DFT results

When Cu3LiSi in Fm-3m is calculated with r²SCAN, the net magnetic moment μ is 0.00 μB/atom. We ran GGA-PBE on CrCoO3 in R3c and found that its net magnetic moment μ is 0.60 μB/atom. When Mo2CaO4 in I-4m2 is calculated with r²SCAN, the net magnetic moment μ is 0.00 μB/atom. When Li3RbGeO4 in P-1 is calculated with r²SCAN, the net magnetic moment μ is 0.00 μB/atom. We ran r²SCAN on Lu2Ru3Si5 in Ibam and found that its net magnetic moment μ is 0.00 μB/atom. We ran r²SCAN on VBaS3 in C2/c and found that its net magnetic moment μ is 0.00 μB/atom. We ran r2SCAN+rVV10 on Co2KSe2 in Pnma and found that its net magnetic moment μ is 0.05 μB/atom. When CuCa2O3 in Cmcm is calculated with r²SCAN, the net magnetic moment μ is 0.00 μB/atom. We ran r²SCAN on TmAgSe2 in P212121 (remark: 4f moments left out) and found that its net magnetic moment μ is 0.00 μB/atom. When InCa2 in Pnma is calculated with GGA-PBE, the net magnetic moment μ is 0.00 μB/atom. When CrBaK2Cl6 in P-1 is calculated with r2SCAN+rVV10, the net magnetic moment μ is 0.00 μB/atom. When ScMnO4 in I41/amd is calculated with r2SCAN+U, the net magnetic moment μ is 0.00 μB/atom. When MnFeCo4AlSi in P4/mmm is calculated with r²SCAN, the net magnetic moment μ is 1.25 μB/atom. When Bi2ZnCa2 in Pmc21 is calculated with r2SCAN+rVV10, the net magnetic moment μ is 0.00 μB/atom. When ZnPd3BaSi4 in Cmcm is calculated with r2SCAN+rVV10, the net magnetic moment μ is 0.00 μB/atom. When BiAgK in P-6m2 is calculated with r²SCAN, the net magnetic moment μ is 0.00 μB/atom. We ran r²SCAN on BeTaB in P-6m2 and found that its net magnetic moment μ is 0.00 μB/atom. We ran GGA-PBE on Ba3SeCl4 in I4/mcm and found that its net magnetic moment μ is 0.00 μB/atom. We ran r2SCAN+U on Co3O2(BO3) in Pbam and found that its net magnetic moment μ is 0.33 μB/atom. When Fe2Li7O2Cl8 in R-3m is calculated with r2SCAN+U+rVV10, the net magnetic moment μ is 0.00 μB/atom. When C14 YOs2 in P63/mmc is calculated with r²SCAN, the net magnetic moment μ is 0.00 μB/atom. We ran r²SCAN on MoB3P5 in P3m1 and found that its net magnetic moment μ is 0.00 μB/atom. We ran r²SCAN on Na2Eu2Ti3O10 in I4/mmm and found that its net magnetic moment μ is 0.71 μB/atom. We ran r²SCAN on NdLi in Pm-3m (remark: 4f moments left out) and found that its net magnetic moment μ is 0.27 μB/atom.